crystal & space group & system & method & computed band gap [eV] \\
\hline
SnGeSe4 & C2/m, monoclinic & two-dimensional crystal, 2-layer slab & r²SCAN+rVV10 & 0.4 \\
Bi2Sb2SeS3Te2 & - & two-dimensional crystal & r2SCAN & 1.3 \\
WMo3 & Cmme, orthorhombic & - & PBE & 0.0 \\
La8O4SeS7 & Pm, monoclinic & - & HSE06@PBE & 3.0 \\